First-principles data

crystal & system & theory & remark & E_slab+ads − E_slab − E_ads,free [eV] \\
\hline
thiophene adsorbed on Si(100)-(2×1), with one H on each dimer atom & associative (non-dissociative) adsorption at 0.85 nm⁻² & rev-vdW-DF2//r2SCAN+rVV10 & not checked against measurements & -0.30 \\